Crystal  Symmetry  System  Theory  Remark  Result  measured
ordered Sn₀.₅Ge₂.₅C  R3m  (0001) biaxial strain, ε = -0.75%  TM  -  density of electronic states g(E) within roughly 0.2 eV on either side of the Fermi level 0.098 states/eV per atom  -
K₂O (dipotassium monoxide)  P4₂/mnm  -  DFT (PBEsol)  doubtful  static k value 11.2  K2O (Fm-3m): static permittivity = 16 (at 450 MHz)